Relaxed structures from a DFT study of the etch step *Pt + *OH + HF(g) → *Pt-F + H2O(g) (HF turning OH into H2O; once the site has reacted with 1 HF) on Pt(111), with a quarter layer of O in fcc hollows (2×2)

They can include metastable forms and reference structures, such as a clean host or a free molecule. Learned potentials proposed many of the starting structures, and made any amorphous part.

A slab (F2O3Pt64), relaxed in r2SCAN+rVV10 with the first 32 atoms held:
69
Lattice="11.1024 0 0 -5.5512 9.615 0 0 0 25" pbc="T T F"
Pt 0 1.603 6
Pt 2.776 1.603 6
Pt 5.551 1.603 6
Pt 8.327 1.603 6
Pt -1.388 4.006 6
Pt 1.388 4.006 6
Pt 4.163 4.006 6
Pt 6.939 4.006 6
Pt -2.776 6.41 6
Pt 0 6.41 6
Pt 2.776 6.41 6
Pt 5.551 6.41 6
Pt -4.163 8.814 6
Pt -1.388 8.814 6
Pt 1.388 8.814 6
Pt 4.163 8.814 6
Pt 1.388 0.801 8.266
Pt 4.163 0.801 8.266
Pt 6.939 0.801 8.266
Pt 9.715 0.801 8.266
Pt 0 3.205 8.266
Pt 2.776 3.205 8.266
Pt 5.551 3.205 8.266
Pt 8.327 3.205 8.266
Pt -1.388 5.609 8.266
Pt 1.388 5.609 8.266
Pt 4.163 5.609 8.266
Pt 6.939 5.609 8.266
Pt -2.776 8.012 8.266
Pt 0 8.012 8.266
Pt 2.776 8.012 8.266
Pt 5.551 8.012 8.266
Pt 2.787 0.006 10.509
Pt 5.55 0.002 10.5
Pt 8.332 0.007 10.497
Pt 11.101 0.001 10.498
Pt -1.385 2.408 10.521
Pt 4.164 2.402 10.5
Pt -2.77 4.808 10.522
Pt -0.01 4.802 10.514
Pt 2.779 4.824 10.503
Pt 5.56 4.809 10.496
Pt 1.406 7.206 10.504
Pt 6.939 7.209 10.498
Pt 1.393 2.369 10.571
Pt 6.939 2.404 10.603
Pt -1.415 7.233 10.57
Pt 4.18 7.221 10.618
Pt 4.153 4.009 12.743
Pt -4.143 8.826 12.74
Pt 1.386 8.804 12.743
Pt -1.35 4.029 12.802
Pt 1.411 4.044 12.776
Pt 0.043 6.411 12.776
Pt 5.511 6.448 12.823
Pt 4.176 8.76 12.823
Pt 5.607 1.635 12.855
Pt 8.275 1.625 12.851
Pt 0.081 1.65 12.851
Pt 2.716 1.657 12.862
Pt 6.931 3.951 12.851
Pt 2.753 6.398 12.88
Pt -2.695 6.458 12.85
Pt -1.37 8.736 12.86
O 4.167 0.803 13.975
O 9.727 0.805 13.966
O 6.948 5.617 13.966
F -1.413 3.991 14.752
F 2.664 6.341 14.823

A slab (F2O3Pt64), relaxed in r2SCAN+rVV10 with the first 32 atoms held:
69
Lattice="11.1024 0 0 -5.5512 9.615 0 0 0 25" pbc="T T F"
Pt 0 1.603 6
Pt 2.776 1.603 6
Pt 5.551 1.603 6
Pt 8.327 1.603 6
Pt -1.388 4.006 6
Pt 1.388 4.006 6
Pt 4.163 4.006 6
Pt 6.939 4.006 6
Pt -2.776 6.41 6
Pt 0 6.41 6
Pt 2.776 6.41 6
Pt 5.551 6.41 6
Pt -4.163 8.814 6
Pt -1.388 8.814 6
Pt 1.388 8.814 6
Pt 4.163 8.814 6
Pt 1.388 0.801 8.266
Pt 4.163 0.801 8.266
Pt 6.939 0.801 8.266
Pt 9.715 0.801 8.266
Pt 0 3.205 8.266
Pt 2.776 3.205 8.266
Pt 5.551 3.205 8.266
Pt 8.327 3.205 8.266
Pt -1.388 5.609 8.266
Pt 1.388 5.609 8.266
Pt 4.163 5.609 8.266
Pt 6.939 5.609 8.266
Pt -2.776 8.012 8.266
Pt 0 8.012 8.266
Pt 2.776 8.012 8.266
Pt 5.551 8.012 8.266
Pt 2.777 0.001 10.5
Pt 5.553 0.002 10.518
Pt 11.092 0.004 10.505
Pt 4.159 2.399 10.498
Pt 9.716 2.396 10.492
Pt 0.004 4.82 10.499
Pt 2.769 4.811 10.479
Pt 5.552 4.81 10.504
Pt 8.323 4.807 10.498
Pt 6.936 7.208 10.5
Pt 2.77 9.609 10.514
Pt 1.386 2.366 10.571
Pt 6.936 2.409 10.6
Pt -1.407 7.22 10.617
Pt 1.367 7.225 10.555
Pt 4.19 7.226 10.574
Pt -1.374 4.002 12.733
Pt -4.179 8.817 12.74
Pt 5.589 1.65 12.845
Pt 8.279 1.647 12.839
Pt 1.398 4.027 12.784
Pt 4.138 4.019 12.752
Pt -2.736 6.44 12.819
Pt 2.761 6.361 12.788
Pt 4.163 8.729 12.85
Pt -1.408 8.757 12.825
Pt 1.393 8.781 12.8
Pt 0.068 1.652 12.858
Pt 2.705 1.657 12.86
Pt 6.933 3.952 12.858
Pt 0.027 6.363 12.877
Pt 5.47 6.437 12.862
O 4.157 0.805 13.969
O 9.712 0.801 13.958
O 6.935 5.612 13.983
F 1.415 8.957 14.736
F 0.022 6.186 14.81
